First-principles data

* amorphous ternary oxide containing indium and gallium in a mole ratio of 2 to 1, 108 O atoms, sample 7, generated by quenching, no defect introduced: LAK on r2SCAN geometries (remark: such values missed their lab check; a learned potential made the glass) mean absolute ¹⁷O quadrupolar coupling constant C_Q over all sites 3.40 MHz, magnitude of the ¹⁷O quadrupole coupling constant C_Q averaged over the 55 atoms with 3 metal nearest neighbors 4.31 MHz, magnitude of the ¹⁷O quadrupole coupling constant C_Q averaged over the 52 atoms with 4 metal nearest neighbors 2.46 MHz
* amorphous mixed oxide of indium, gallium and zinc in the atomic proportions 3:1:1, 98 O atoms, sample 8, generated by quenching, no defect introduced: r2SCAN with semicore states (remark: such values missed their lab check; a learned potential made the glass) mean absolute ¹⁷O quadrupolar coupling constant C_Q over all sites 3.56 MHz, magnitude of the ¹⁷O quadrupole coupling constant C_Q averaged over the 42 atoms with 3 metal nearest neighbors 4.72 MHz, magnitude of the ¹⁷O quadrupole coupling constant C_Q averaged over the 53 atoms with 4 metal nearest neighbors 2.65 MHz
* amorphous ternary oxide containing indium and zinc in a mole ratio of 2 to 1, defect-free: LAK on r2SCAN geometries (remark: such values missed their lab check; a learned potential made the glass) mean absolute C_Q(¹⁷O), avg. of 8 quenched samples 2.57 MHz, mean absolute ¹⁷O quadrupolar coupling constant C_Q (minimum of 8 quenched samples) 2.44 MHz, mean absolute ¹⁷O quadrupolar coupling constant C_Q (maximum of 8 quenched samples) 2.75 MHz, 1σ sample-to-sample spread in the mean absolute ¹⁷O quadrupolar coupling constant C_Q across 8 quenched samples 0.09 MHz, mean size of the quadrupole coupling C_Q of ⁶⁷Zn, mean over 8 quenched samples 21.1 MHz, mean size of the quadrupole coupling C_Q of ⁶⁷Zn, lowest of 8 quenched samples 20.0 MHz